Simulation summary

According to DD-PBE0 on HSE06 geometries, a Mn-for-Ga substitution in 3C-gallium monophosphide (charge 0, spin 2, about C3v symmetry, nucleus: P with 3 Ga at 2.34 to 2.35 Å and 1 Mn at 2.40 Å, 2.4 Å from the atom with the most spin, mean of 3 alike) (remark: the isotropic part lacks core polarization) has an isotropic ³¹P hyperfine coupling a of -0.67 MHz and an axial ³¹P hyperfine coupling b (A∥ = a + 2b) of -3.35 MHz.
At the r2SCAN on HSE06 geometries level, an O-for-P substitution neighboring an O-for-P substitution in ZB indium monophosphide (charge +1, spin 1/2, about Cs symmetry, nucleus: P with 4 In at 2.56 to 2.63 Å, 4.46 Å from the atom with the most spin, mean of 2 alike) (remark: this charge is never the stable one; the isotropic part lacks core polarization) shows an isotropic ³¹P hyperfine coupling a of 38.1 MHz and an axial ³¹P hyperfine coupling b (A∥ = a + 2b) of 5.82 MHz.